1. Rb2KCoF6 (#225): HSE06 computed Eg^dir 5.49 eV
2. Na2LiSb (#194): HSE06 computed Eg^dir 1.33 eV
3. Cs2Co2O5 (#36): r²SCAN+U computed Eg^dir 1.66 eV
4. NaVMoO6 (#8): r²SCAN+U computed Eg^dir 3.25 eV
5. Ba2NdBiO6 (#12): r²SCANh (remark: 4f levels left out) computed Eg^dir 3.60 eV
6. Na2ReN3 (#36): HSE06 computed Eg^dir 2.85 eV
7. NaMgCd3P3 (#11): HSE06 computed Eg^dir 1.01 eV
8. spinel ZnMn2O4: r²SCAN+U computed Eg^dir 1.56 eV; vs experimental value: band gap = 1.7 eV (spinel, p-type)
9. LiYZrO4 (#57): HSE06 computed Eg^dir 5.12 eV
10. ThZrO4 (#11): HSE06 computed Eg^dir 5.05 eV, theoretical density 8.62 g/cc
11. ordered MnSe0.5S0.5 (#122): HSE06 computed Eg^dir 3.23 eV
12. Cs2GaH4I (#125): HSE06 computed Eg^dir 5.33 eV